First-principles data

Compound & Symmetry & System & Method & Remark & Result \\
\hline
GaF$_{3}$(01-12) slab at its fivefold-coordinated site & - & ligand transfer F* + SOCl2 → Cl* + SOFCl, which hands Cl to a top Ga atom (originally bonded to 5 F), surface area of 2.01 nm² per cell & ωB97M-V//r2SCAN+rVV10 & not checked against measurements & adsorption energy before reaction (negative if bound) -1.49 eV; reaction energy (from the separated reactants to the adsorbed products, before desorption) -0.91 eV \\
interstitial O in amorphous In-Ga-Zn oxide (In:Ga:Zn = 5:1:3) & - & - & HSE06 & a learned potential made the glass; not checked against measurements; it may sooner change its charge at most sites; a lower hop is often missed & standard deviation over sites of the lowest single-hop barrier (charge -2, the spare oxide ion moves on) 0.20 eV; standard deviation over sites of the lowest single-hop barrier (charge 0, the O-O bond passes to another pair of O) 0.27 eV \\
(1-102) surface of α-Al$_{2}$O$_{3}$, hydroxylated with 4.1 terminal and 4.1 bridging OH per nm² & - & reaction O-H* + TiCl4 → O-TiCl3* + HCl (first ligand exchange), in-plane supercell area of 1.22 nm² & RPBE//r2SCAN+rVV10 & not checked against measurements; other bonds change too & reaction energy (from the separated reactants to the separated products) -0.10 eV \\
Ge(111) covered by 1 ML Br (one per top Ge atom) & - & etch step (*Ge)3GeBr + H2O(g) → (*Ge)3Ge(OH) + HBr(g) (H2O replacing Br), surface area of 1.25 nm² per cell & r2SCAN+rVV10 & not checked against measurements & adsorption energy before reaction (negative if bound) -0.16 eV; reaction energy (from the separated reactants to the separated products) 0.67 eV; reaction energy (from the separated reactants to the adsorbed products, before desorption) 0.35 eV; desorption energy of the gaseous product 0.31 eV \\
binding of C$_{2}$O$_{4}$²⁻ to [Pd(C$_{2}$O$_{4}$)(H$_{2}$O)$_{2}$] in water to give [Pd(C$_{2}$O$_{4}$)$_{2}$]²⁻ and 2 H$_{2}$O & - & ligand, in any protonation state: oxalate & ωB97M-V/SMD//B3LYP-D4 with 12 explicit outer waters & this method missed its lab check; the method's mean absolute error on like measurements is 2.5 log units & log10 of the binding constant at 25 °C 4.8; standard Gibbs energy of reaction at 25 °C -27.2 kJ/mol \\
ScAl$_{7}$N$_{8}$ & #8 & substitutional iridium on the aluminum site (Ir$_{Al}$), ordered compound, not a random alloy, Wyckoff site 2a, 4 × N at d$_{avg}$ = 1.91 Å & DD-RSH-CAM & - & distance from the Ir atom to its nearest neighbour, N (charge -3) 2.02 Å; displacement of the Ir atom from the lattice site (charge -3) 0.60 Å; distance from the Ir atom to its nearest neighbour, N (charge -4) 2.14 Å; displacement of the Ir atom from the lattice site (charge -4) 0.73 Å \\
interstitial H in amorphous Ga-Zn oxide (Ga:Zn = 1:1) & - & 162-atom sample no. 5 & r2SCAN & a learned potential made the glass; the activation energy is too high, to judge by measurements & long-range migration barrier from the deepest site (charge +1) 1.03 eV \\
alpha-quartz germanium oxide & #152 & nitrogen–phosphorus complex (N$_{O}$–P$_{Ge}$), in the q = 0 charge state & r2SCAN & such values missed their lab check & initial-state O 1s binding-energy shift from the perfect crystal (mean over 2 atoms 2.0 Å from the defect's centre) 0.47 eV; initial-state O 1s binding-energy shift from the perfect crystal (one atom 2.1 Å from the defect's centre) 0.49 eV; initial-state Ge 2p binding-energy shift from the perfect crystal (one atom 2.3 Å from the defect's centre) -0.50 eV; initial-state Ge 2p binding-energy shift from the perfect crystal (one atom 3.0 Å from the defect's centre) 0.29 eV; initial-state O 1s binding-energy shift from the perfect crystal (one atom 3.0 Å from the defect's centre) -0.37 eV; initial-state O 1s binding-energy shift from the perfect crystal (one atom 3.3 Å from the defect's centre, the lower in value of 2 sorts there) -0.14 eV \\
vacant N site near the interface of Si$_{3}$N$_{4}$ on both polar faces of GaN & - & Si$_{3}$N$_{4}$/GaN interface #2 (N-polar, (000-1)), 1.4 Å on the amorphous Si$_{3}$N$_{4}$ side & HISS & one site in one model; a metastable level in HSE06; the same calculation in HSE06 missed its lab check & transition level above valence band of GaN (+1/0) 3.65 eV; transition level above valence band of GaN (0/-1) 2.58 eV \\
amorphous InGaZnO$_{4}$ surface with 6.9 OH groups per nm² & - & band of the bend of OH bonded to Ga (one mode per cell) at the reacting site before the step O-H* + Si2Cl6 → O-Si(SiCl3)Cl2* + HCl (SiCl3 = trichlorosilyl), in-plane cell area of 1.2 nm² & rev-vdW-DF2 & such values missed their lab check in r2SCAN+rVV10; one small patch, and a learned potential made the glass & harmonic wavenumber 871 cm-1 \\
bare Ta(110) & - & reaction Br* + H* → HBr (ligand's removal by adsorbed hydrogen; following HBr → Br* + H*), 1.23 nm² cell & rev-vdW-DF2//r2SCAN+rVV10 & not checked against measurements; no saddle was found & activation barrier 3.62 eV \\
monoclinic hafnium dioxide & #14 & tin–oxygen complex (Sn$_{Hf}$–O$_{i}$), charge -1, spin 1/2, about C1 symmetry, nucleus: Hf with 7 O at 2.04 to 2.25 Å, 3.19 Å from the atom with the most spin & r2SCAN on HSE06 geometries & this charge is never the stable one; the isotropic part lacks core polarization & isotropic ¹⁷⁷Hf hyperfine coupling a -11.0 MHz; axial ¹⁷⁷Hf hyperfine coupling b (A∥ = a + 2b) -0.38 MHz \\
amorphous GaZnO_x (Ga/Zn = 1/2) & - & Zn atom (with a share of the trapped electrons; neighbours O at 1.97, 2.00 and 2.03 Å; nearest metal Ga at 2.37 Å; 2.61 Å from the defect) at interstitial H (charge -1; as a hydroxyl; nearest metals Zn at 2.4 Å, Zn at 2.5 Å, Zn at 2.6 Å, Zn at 2.6 Å and Ga at 3.2 Å) & LAK on r2SCAN geometries & such values missed their lab check; a learned potential made the glass; metals trap two of the electrons, and in HSE06 such forms are almost never as stable as charge +1; includes a lasting rearrangement of the glass & quadrupole coupling C_Q of ⁶⁷Zn 15.8 MHz; field-gradient asymmetry η 0.69 \\
(111) rs-SrO/rs-BaO SL & - & R-3m symmetry, 3/1 cation layers per period, zero-stress geometry, a ≤ b ≤ c in pseudocubic notation, single-domain state at constant strain and 0 K & PBEsol & not checked against measurements & lowest principal static permittivity 25.6; middle principal static permittivity 27.8; highest principal static permittivity 27.8 \\
gaseous CdMe & - & name: methylcadmium & binary-encounter-Bethe (BEB) theory on G0W0 levels//ωB97X-D3(BJ) & not checked against measurements & electron energy at the peak of the ionization cross section 70 eV \\
initially bare rutile TiO2(110), after replacing 0.9 O per nm² by S & - & 1.15 nm² cell & r2SCAN+rVV10 & sensitive to the slab's thickness & mean Bader charge (added S bonded to 2 Ti) -0.86 e; mean S-Ti bond length (added S bonded to 2 Ti) 2.296 Å \\
non-crystalline In–Ga–Zn oxide with [In]:[Ga]:[Zn] = 1:1:2 & - & O atom (neighbours Ga at 1.94 Å (which has 4 O), In at 2.10 Å (5 O), In at 2.16 Å (6 O); 1.68 Å from the defect) at an O vacancy (charge +2; the missing O was bonded to 4 In; nearest metals In at 2.3 Å, In at 2.4 Å, In at 2.4 Å, Zn at 2.8 Å and In at 3.3 Å), 1 eV line broadening, absolute energy scale set by the measured peak of ZnO & r2SCAN with a full core hole & such values missed their lab check; a learned potential made the glass; includes a lasting rearrangement of the glass & onset of the O K-edge absorption (where the cross-section reaches 0.25 Mb) 531.57 eV; centroid of the O K-edge absorption (over 528 to 548 eV) 538.55 eV; peak energy of the O K-edge absorption (1st of 3 peaks) 533.2 eV; peak energy of the O K-edge absorption (2nd of 3 peaks) 538.2 eV; peak energy of the O K-edge absorption (3rd of 3 peaks) 545.8 eV \\
NH$_{2}$/NH-terminated β-Si$_{3}$N$_{4}$(0001) (6.0 NH$_{2}$ nm⁻², 6.0 NH nm⁻²) & - & band of the scissor of NH2 bonded to Si (one mode per cell) at the reacting site before the step N-H* + SiHCl3 → N-SiHCl2* + HCl, in-plane cell area of 1.5 nm² & rev-vdW-DF2 & such values missed their lab check in r2SCAN+rVV10 & harmonic wavenumber 1479 cm-1 \\
the reaction Rh(C2H4)2(acac)* → Rh(CH3C(O)CHC(CH2)O)(C2H4)2* + H* on Rh(111) precovered with 6.4 CH3 per nm² & - & 1.57 nm² cell, acac: acetylacetonate & harmonic transition-state theory on RPBE//rev-vdW-DF2 & the barrier may be too high, as the path starts above the reactants' lowest state; any barrier to entering the layer is left out; may be too fast, as any rise to the separated fragments isn't counted & log10 of the reaction probability per collision from the gas (300 °C, if the layer doesn't block it) -34.8 \\
rutile tin(IV) oxide & - & nitrogen–zinc complex (N$_{O}$–Zn$_{Sn}$), charge -2, spin 1/2, about C2v symmetry, nucleus: O with 2 Sn at 1.98 to 2.00 Å and 1 Zn at 2.14 Å, 2.95 Å from the atom with the most spin, mean of 4 alike & HSE06 & the sign means little, as η is near 1 & quadrupole coupling eQVzz/h of ¹⁷O 5.85 MHz; field-gradient asymmetry η 0.96 \\
NiSi$_{2}$ (nickel disilicide) & #225 & substitutional rhenium on the nickel site (Re$_{Ni}$) & RPBE on r2SCAN geometries & not checked against measurements & solution energy (against bulk Re and bulk Ni) 0.70 eV \\
polar Pca2₁ phase of ZrO$_{2}$ with 3.12 cat.% Y and Cl on 1.56% of anion sites & - & zero external stress, one Zr$_{31}$YO$_{63}$Cl SQS supercell, one domain, index 1 for the long axis and 3 for the polar axis, pointing along P relative to fluorite & r2SCAN+rVV10 & not checked against measurements & piezoelectric constant e33 -1.69 C/m²; piezoelectric constant e31 -1.71 C/m²; piezoelectric constant e32 -1.90 C/m²; piezoelectric constant e15 -0.28 C/m²; piezoelectric constant e24 0.68 C/m² \\
amorphous InZnO_x (In/Zn = 2/1) & - & In atom (neighbours O at 2.09, 2.11, 2.16, 2.20 and 2.25 Å; nearest metal In at 3.20 Å; 3.62 Å from the defect) at an O vacancy with one H 3.6 Å away (charge 0; as H on metal; the missing O was bonded to 3 In; the metals nearest to the vacant site are In at 2.0 Å, In at 2.0 Å, In at 2.7 Å, In at 3.4 Å and In at 3.5 Å) & HSE06 on r2SCAN geometries & a learned potential made the glass; it may ionize in a larger cell; this form is never the stable one in HSE06 & net s spin on the atom (in its PAW sphere) 0.002 electrons; net p spin on the atom (in its PAW sphere) 0.001 electrons; net d spin on the atom (in its PAW sphere) 0.001 electrons \\
perovskite-phase BaTiO$_{3}$ with 1 aluminum substituted for titanium and 1 hydrogen interstitial for every 8 formula units & - & minimum-energy configuration among those sampled, fully optimized, P1 symmetry, a ≤ b ≤ c in pseudocubic notation & LDA & the same calculation in r2SCAN+rVV10 missed its lab check; the cell is polar, so this may be a frozen ferroelectric's response & soft-mode frequency along a 97 cm-1; soft-mode frequency along b 131 cm-1; soft-mode frequency along c 160 cm-1; soft-mode share of the ionic permittivity along a 0.50; soft-mode share of the ionic permittivity along b 0.32; soft-mode share of the ionic permittivity along c 0.12 \\